Calculated properties

TaNbN [No. 156], Mo-on-Ta substitution, 1 in 9
functional: PBEsol
substitution energy: 1.06 eV